First-principles data

Calculations on cadmium substituting for aluminum in zinc-blende AlAs in F-43m (1 in 27) with WC (remark: doubtful: it includes the strain energy of another functional's geometry) yield a substitution energy E_sub of 1.62 eV.

Calculations on antimony substituting for selenium (site 3 of 3) in trigonal Mo2Se3Te in P3m1 (under -1.5% of biaxial strain in the (0001) plane, 1 in 12) with PBE+D3(BJ) yield a substitution energy E_sub of 1.79 eV.

With MACE-MPA-0 (machine-learned potential), we obtain for nitrogen substituting for oxygen (3-fold site) in tetragonal K3NbO8 (potassium niobium oxide) in I-42m (1 in 16) a substitution energy E_sub of 2.54 eV.

Calculations on niobium substituting for tantalum in hexagonal TaWS4 (tantalum tungsten sulfide) in P-6m2 (1 in 4) with optB88-vdW (remark: doubtful: it includes the strain energy of another functional's geometry) yield a substitution energy E_sub of 0.08 eV.

With DFT (PBEsol), we obtain for chlorine substituting for sulfur (next to 3 Mg and 1 Zn) in rhombohedral Mg2CdZnS4 (magnesium cadmium zinc sulfide) in R3m (1 in 16) (remark: doubtful) a substitution energy E_sub of 1.13 eV.

Calculations on C substituting for N in Al2NP in P3m1 (1 in 9) with PBE+D3 (remark: doubtful: it includes the strain energy of another functional's geometry) yield a substitution energy E_sub of 2.09 eV.

With revPBE, we obtain for aluminum substituting for magnesium in perovskite MgKF3 in Pm-3m (1 in 7) (remark: doubtful: it includes the strain energy of another functional's geometry) a substitution energy E_sub of 3.76 eV.

With PBE+D3, we obtain for tellurium substituting for iodine in trigonal Sr2H3I in P-3m1 (1 in 4) (remark: doubtful: it includes the strain energy of another functional's geometry) a substitution energy E_sub of 1.75 eV.